DFT results

Rh(acac)(cod) adsorbed on Rh(111) precovered with 10.2 H per nm², 1.57 nm² cell, acac: acetylacetonate, cod: 1,5-cyclooctadiene by r²SCAN+rVV10//rev-vdW-DF2 (remark: the same calculation in rev-vdW-DF2 missed its lab check on clean surfaces; the slab's lower magnetic state isn't used) → adsorption energy E_ads (negative = bound) -3.02 eV, ΔΔE_ads vs. clean surface (positive = weaker binding) 0.36 eV